Computed values

| Formula | Theory | Remark | Result | lab value |
|---|---|---|---|---|
| P63/mmc Ti2AlN(0001) on P63mc BeO(10-10) | r²SCAN+rVV10 with HSE06 band edges | this method failed a lab check: a barrier's change between two metals on one substrate | n-type barrier height 4.47 eV; p-type barrier height 5.13 eV | - |
| a-Mg0.9Hf0.1O1.1/single-layer WSe2 insulator-semiconductor interface | r²SCAN with hybrid band edges | a learned potential made the glass; this method failed its lab check | conduction-band offset ΔEc (Mg0.9Hf0.1O1.1 relative to WSe2) 2.416 eV; valence-band offset ΔEv (hole barrier) 1.674 eV | - |
| LaRu2 (111) contact on HfS2 (0001) | r²SCAN+rVV10 with HSE06 band edges | this method failed a lab check: a barrier's change between two metals on one substrate | n-type barrier height 0.23 eV; p-type barrier height 1.62 eV | - |
| Cr3Ga/6H-SiC (0001) | r²SCAN with HSE06 band edges | this method failed its lab check | n-type barrier height 1.13 eV; p-type barrier height 1.78 eV | - |
| PdCoO2 (01-12) contact on Li2PdO2 (001) | r²SCAN+rVV10 with HSE06 band edges | this method failed a lab check: a barrier's change between two metals on one substrate | n-type barrier height 1.50 eV; p-type barrier height 1.74 eV | - |
| PtSi (100) contact on ZnTe (110) | r²SCAN+rVV10 with HSE06 band edges | this method failed a lab check: a barrier's change between two metals on one substrate | n-type barrier height 1.34 eV; p-type barrier height 0.70 eV | - |
| V/N-terminated diamond (110) | r²SCAN with HSE06 band edges | this method failed its lab check | n-type barrier height 2.80 eV; p-type barrier height 2.50 eV | - |
| W5Si3 on 3C-SiC(110) | r²SCAN with HSE06 band edges | this method failed its lab check | n-type barrier height 0.59 eV; p-type barrier height 1.63 eV | - |
| Pt3Te4 on Si(111) | r²SCAN with HSE06 band edges | this method failed its lab check | n-type barrier height 0.79 eV; p-type barrier height 0.33 eV | - |
| Pd (110) contact on ThO2 (111) | r²SCAN+rVV10 with HSE06 band edges | this method failed a lab check: a barrier's change between two metals on one substrate | n-type barrier height 2.94 eV; p-type barrier height 3.09 eV | - |
| ScNi2Ga/ZnO (0001) | r²SCAN with HSE06 band edges | this method failed its lab check | n-type barrier height -0.71 eV; p-type barrier height 3.21 eV | - |
| a-Al0.8Si0.2O1.6/InSb insulator-semiconductor interface | r²SCAN with hybrid band edges | a learned potential made the glass; this method failed its lab check | conduction-band offset ΔEc (Al0.8Si0.2O1.6 relative to InSb) 3.478 eV; valence-band offset ΔEv (hole barrier) 4.039 eV | - |
| a-Hf0.9Ti0.1O2/Ga2AsSb insulator-semiconductor interface | r²SCAN with hybrid band edges | a learned potential made the glass; this method failed its lab check | conduction-band offset ΔEc (Hf0.9Ti0.1O2 relative to Ga2AsSb) 2.221 eV; valence-band offset ΔEv (hole barrier) 3.198 eV | - |
| a-Dy0.8Mg0.2O1.4/InP insulator-semiconductor interface | r²SCAN with hybrid band edges | a learned potential made the glass; this method failed its lab check; 4f levels left out | conduction-band offset ΔEc (Dy0.8Mg0.2O1.4 relative to InP) 2.198 eV; valence-band offset ΔEv (hole barrier) 1.894 eV | - |
| P63/mmc C(0001) on P-3m1 HfS2(0001) | r²SCAN+rVV10 with HSE06 band edges | this method failed a lab check: a barrier's change between two metals on one substrate | n-type barrier height 0.27 eV; p-type barrier height 1.58 eV | - |
| V5Si3/InAlAs2 (001) | r²SCAN with HSE06 band edges | this method failed its lab check | n-type barrier height 0.40 eV; p-type barrier height 0.96 eV | - |
| Au/β-Ga2O3 (001) | r²SCAN with HSE06 band edges | this method failed its lab check | n-type barrier height 1.45 eV; p-type barrier height 2.73 eV | Au on Ga2O3 (β): Schottky barrier for electrons = 1.38 eV (I-V) |
| ScRu on 4H-SiC(000-1) | r²SCAN with HSE06 band edges | this method failed its lab check | n-type barrier height 1.95 eV; p-type barrier height 1.18 eV | - |
| TiRu (100) contact on SrSi6N8 (100) | r²SCAN+rVV10 with HSE06 band edges | this method failed a lab check: a barrier's change between two metals on one substrate | n-type barrier height 1.67 eV; p-type barrier height 2.77 eV | - |
| NbSn2/AlN (0001) | r²SCAN with HSE06 band edges | this method failed its lab check | n-type barrier height 2.05 eV; p-type barrier height 3.56 eV | - |
| single-layer PdS2/TaN (110) interface | r²SCAN+rVV10 with HSE06 band edges | the sheet didn't stay whole; this method failed a lab check: a barrier's change between two contacts, against spectra | n-type barrier height 0.963 eV; p-type barrier height 1.274 eV | - |
| Zr3Au on ZnO(0001) | r²SCAN with HSE06 band edges | this method failed its lab check | n-type barrier height -0.68 eV; p-type barrier height 3.18 eV | - |
| TiH2/Si (110) | r²SCAN with HSE06 band edges | this method failed its lab check | n-type barrier height 0.40 eV; p-type barrier height 0.72 eV | - |
| Mo2B on α-Ga2O3(0001) | r²SCAN with HSE06 band edges | this method failed its lab check | n-type barrier height 0.81 eV; p-type barrier height 3.81 eV | - |